{"formula": "Zr(NEtMe)4 adsorbed on fluorinated α-Al2O3(0001), with 15.3 bridging F per nm²", "case": "coverage 0.73 per nm², intact", "xc": "r2SCAN+rVV10", "shortest nonbonded H···F distance between adsorbate H and surface F [angstrom]": 2.51, "largest change in Zr–N bond distance upon adsorption [angstrom]": 0.026, "largest change in C–H bond distance upon adsorption [angstrom]": -0.010}
{"formula": "amorphous ternary oxide containing gallium and zinc in a mole ratio of 1 to 1", "case": "Ga atom (bonded to 4 O; 3.44 Å from the defect) at interstitial H (charge -1; as H on metal; nearest metals Ga at 1.6 Å, Zn at 2.4 Å, Ga at 3.0 Å, Ga at 3.2 Å and Zn at 3.3 Å)", "xc": "HSE06 on r2SCAN geometries", "remark": "such values missed their lab check; a learned potential made the glass; usually not the lowest form at this charge", "C_Q (e²qQ/h) of ⁷¹Ga [MHz]": -14.4}
{"formula": "Al3Sc (scandium trialuminide)", "sg": "Pm-3m", "case": "(111) coherent twin boundary", "xc": "LDA on r2SCAN geometries", "remark": "not checked against measurements", "fault energy per unit area [mJ/m²]": 90.4}
{"formula": "TiF4 on clean C54-TiSi2(001)", "case": "coverage 0.64 per nm², intact", "xc": "optB88-vdW", "remark": "the thin slab distorts; the surface is metastable, as it has a lower form", "shortest bond length between an F atom of the adsorbate and an Ti atom of the surface [angstrom]": 1.97}
{"formula": "the reaction CHNH* → CNH* + H* on Mo(110)", "xc": "RPBE//rev-vdW-DF2", "activation energy (E_a) relative to the adsorbed reactant state [eV]": 1.11}
{"formula": "the gas-phase dissociative electron attachment e⁻ + GaCl(OH2) → GaCl⁻ + H2O", "xc": "CCSD(T)//ωB97X-D3(BJ)", "remark": "not checked against measurements", "thermodynamic energy threshold E_thr at 0 K [eV]": 0.08}
{"formula": "the gas-phase protolysis WCl6 + CH3OH → W(CH3O)Cl5 + HCl", "xc": "PBE0-D3(BJ)//ωB97X-D3(BJ) (ωB97X-V for some structures)", "remark": "the same calculation in ωB97M-V missed its lab check on activation energies; part of the path wasn't followed, so the barrier may be higher", "ΔH‡(298 K) relative to separated reactants on the singlet surface [kJ/mol]": 65.5}
{"formula": "complex formation step C2H3N3 + [Ga(H2O)6]³⁺ ⇌ [Ga(C2H3N3)(H2O)5]³⁺ + H2O in aqueous medium", "case": "ligand, in any protonation state: 1,2,3-triazole", "xc": "ωB97M-V/SMD//B3LYP-D4 with 12 explicit outer waters plus a DLPNO-CCSD(T) correction found without them", "remark": "the same calculation in ωB97M-V/SMD missed its lab check; the method's mean absolute error on like measurements is 2.3 log units", "log10 of the association constant at 25 °C": -0.5}
{"formula": "interstitial O in a-InGaZnO4 cooled at a rate of 3 K ps⁻¹", "case": "at a site where it rests at charge 0 as a peroxide ion, with O bonded to Ga at 1.89 Å, In at 2.19 Å, and O bonded to Zn at 1.96 Å, In at 2.25 Å, Ga at 2.33 Å", "xc": "r²SCAN", "remark": "a learned potential made the glass; not checked against measurements, and a related check on crystals missed; the RPA puts such levels lower in energy; one site in one model", "charge-state transition level (0/2−) under the CBM [eV]": 1.00}
{"formula": "gaseous Mo(CH2CHCH2)4", "case": "10 Pa in 100 Pa of N2", "xc": "unimolecular rate theory on CCSD(T)//PBE0-D3(BJ)", "remark": "the same calculation in ωB97M-V missed its lab check on main-group rates; the program warned about an electronic state", "log10 of an upper bound on the summed rates of all one-step unimolecular decomposition channels in s⁻¹ at 100 °C": -10.0, "log10 of an upper bound on the summed rates of all one-step unimolecular decomposition channels in s⁻¹ at 200 °C": -3.3, "log10 of an upper bound on the summed rates of all one-step unimolecular decomposition channels in s⁻¹ at 300 °C": 1.1, "log10 of an upper bound on the summed rates of all one-step unimolecular decomposition channels in s⁻¹ at 400 °C": 4.1, "minimum possible temperature for the overall single-step unimolecular decomposition rate to reach 0.01 s⁻¹ [°C]": 225}
{"formula": "loss of Cl⁻ from AlF2Cl on gas-phase electron attachment to leave neutral AlF2", "xc": "ωB97M-V//ωB97X-D3(BJ)", "remark": "not checked against measurements", "thermodynamic energy threshold E_thr at 0 K [eV]": 1.46}
{"formula": "polar orthorhombic (Pca21) HfO2 with Y on 6.25% of the cation sites and compensating vacancies on 1.56% of the O sites", "case": "(001) film at +2% biaxial strain, one quasi-random Hf30Y2O63 cell", "xc": "HSE06 on r2SCAN+rVV10 geometries", "remark": "not checked against measurements", "computed band gap E_g (counting any defect levels) [eV]": 4.95}
{"formula": "H/Ge(110)", "case": "reaction Si2H6(g) + H* → SiH3* + SiH4(g) (exchange with a surface group; the molecule's Si atom gives one of its own H atoms to the leaving group, and takes the surface's) at a surface Ge atom, 1.36 nm² cell", "xc": "rev-vdW-DF2//r2SCAN+rVV10", "remark": "not checked against measurements", "activation energy from the adsorbed state [eV]": 1.64, "relative energy of the transition state (zero = separated reactants) [eV]": 1.40, "reverse barrier from the adsorbed products [eV]": 1.91, "max(E_j − E_i) over all states i and later states j of the reaction path, including the desorbed state [eV]": 1.64}
{"formula": "CCHCHCC* → CCHCHC* + C* on Ru(10-11)", "xc": "optB88-vdW//rev-vdW-DF2", "remark": "the same calculation in rev-vdW-DF2 missed its lab check", "activation energy (E_a) relative to the adsorbed reactant state [eV]": 0.93}
{"formula": "gaseous Rh(MeCp)(CO)", "case": "name: carbonyl(methylcyclopentadienyl)rhodium", "xc": "r2SCAN-D4//ωB97X-D3(BJ)", "remark": "not checked against measurements; a ground state's spin is unsure", "vertical IP [eV]": 6.73, "adiabatic ionization energy [eV]": 6.64, "vertical EA [eV]": 1.18, "adiabatic EA [eV]": 1.55}
{"formula": "BN (boron nitride)", "sg": "F-43m", "case": "silicon dopant on a nitrogen site, charge +2, 3 unpaired electrons, no free-carrier scattering, 1e20 defects/cm³", "xc": "PBEsol (partly with r2SCAN force constants) + T-matrix and Boltzmann transport", "remark": "the same calculation in r2SCAN missed its lab check on dopants that give free carriers; the defect's scattering is probably a little low; leaves out scattering by the defect's spin or reorientation; from a small supercell, whose images affect the defect strongly", "phonon thermal conductivity degradation (T = 300 K) [%]": 52, "excess thermal resistivity at 300 K [m K/kW]": 1.2}
{"formula": "clean Si(001)-(2×1) surface", "case": "band of the Si-P stretch of PH2 bonded to Si (mixed with the motion of the slab's own bonds; one mode per cell) at the reacting site after the step PH3(g) → PH2* + H* (at the two atoms of one dimer (bare Si and bare Si)), 2.4 nm² cell", "xc": "rev-vdW-DF2", "remark": "the product may have lower forms", "harmonic frequency ω [cm⁻¹]": 447}
{"formula": "gaseous ReI", "case": "name: rhenium monoiodide", "xc": "ωB97X-D3(BJ)", "remark": "a ground state's spin is unsure", "ZPE [eV]": 0.012, "vibrational frequency (harmonic) [cm⁻¹]": 190}
{"formula": "clean W(110)", "case": "reaction Mo(C6H6)2 → C12H11Mo* + H* (by C-H scission) at a full inhibitor layer of butanethiol (bound by BuSH → C4H9* + S* + ½ H2; 2.7 per nm²), less one molecule per cell,, 1.48 nm² cell", "xc": "r2SCAN+rVV10", "remark": "a spectator ligand has slipped on or left its metal; an unconfirmed saddle; the inhibitors move aside, over an unknown barrier", "reacting C–H bond distance at the saddle point [angstrom]": 1.55, "reacting H–W bond distance at the saddle point [angstrom]": 1.81, "reacting C–W bond distance at the saddle point [angstrom]": 2.10}
{"formula": "the intermediate in the aqueous cleavage of the Ge-Ge bond of Ge(GeH3)F2-GeH3 (a cluster model of germanium) by HF", "case": "3 further explicit waters, etchant at 1 mol/L, direct path with no adduct; at this point: with the bond broken and a new group on the center", "xc": "ωB97M-V/SMD//B3LYP-D4", "intrinsic atomic orbital partial charge on the central germanium atom [e]": 1.48, "intrinsic atomic orbital (IAO) charge of the departing germanium [e]": -0.31}
{"formula": "an O dangling bond (backed by one Si) near the interface of SiO2 on the polar faces of 4H-SiC", "case": "3.3 Å into the amorphous SiO2 from interface 1, the Si face, (0001), of 4H-SiC against SiO2, total charge 0, reaction: O-H → bare O + H on a nearby anion", "xc": "RPBE", "remark": "one path at one site in one model; not checked against measurements", "activation energy of the forward reaction [eV]": 2.42}
{"formula": "aqueous ligand substitution [Ti(OH)4(H2O)2] + H⁺ + Br⁻ → [TiBr(OH)3(H2O)2] + H2O", "xc": "ωB97M-V/SMD//B3LYP-D4 with 12 explicit outer waters", "remark": "not checked against measurements, and ωB97M-V/SMD's mean absolute error on binding constants is 1.8 log units", "base-10 logarithm of the equilibrium constant at 25 °C": -1.6, "standard Gibbs free energy of reaction at 25 °C [kJ/mol]": 9.4}
{"formula": "single gas-phase pair of neutral I and Hg atoms", "case": "lowest electronic state found, positive if the Hg end is positive", "xc": "scalar-relativistic r2SCAN", "electric dipole moment μ(r = 2.6 Å) [D]": 1.76}
{"formula": "a-Zn2SiO4", "case": "reaction Zn-O + H2O → Zn-OH + H-O of one molecule with one Zn-O bond, at one 1.93 Å bond picked for a low transition state, with the attacked Zn bonded to 4 O, and the leaving O to 1 Si and 2 Zn at angles of 107° and 117° to the bond", "xc": "r2SCAN on r2SCAN+rVV10 geometries", "remark": "not checked against measurements; a learned potential made the glass; other bonds change too; the search is unsure in glasses with a metal", "reactant complex energy with respect to the isolated molecule and the empty glass [eV]": -0.85}